Within GGA-PBEsol, Co3Si7 in No. 229 is found to have a bulk modulus of 187 GPa.